Computed values

## SnSi5 (P-3m1, no. 164)
GGA-PBEsol results
density of states within about 0.4 eV of the Fermi energy: 0.102 states/eV per atom

## MoVS2Se2 (P3m1), neutral Mo-on-Se antisite (next to 3 V), 24-atom cell
rev-vdW-DF2 results
density of states within about 0.4 eV of the Fermi energy: 0.237 states/eV per atom
total spin moment per cell: 0.001 μ_B
largest local magnetic moment (spin contribution): 0.000 μ_B

## TaWS4 (P-6m2, no. 187)
rev-vdW-DF2 results
density of states within about 0.4 eV of the Fermi energy: 0.332 states/eV per atom

## PtCu5 (P-3m1, no. 164), Fe_Cu defect (site 3 of 3), 5% Fe-doped
GGA-PBEsol results
density of states within about 0.4 eV of the Fermi energy: 0.466 states/eV per atom
spin polarization near the Fermi level: -28.38 %
total spin moment per cell: 3.122 μ_B
largest local magnetic moment (spin contribution): 2.764 μ_B